- NiRh2Cu5 [Pmmm]: PBEsol electronic density of states near the Fermi level (within about 0.2 eV) 1.102 states/eV per atom
- Al2Nb2TaW3 [C2, monoclinic], on the lattice of TaMo2W3Al2: optB88-vdW electronic density of states near the Fermi level (within about 0.2 eV) 0.957 states/eV per atom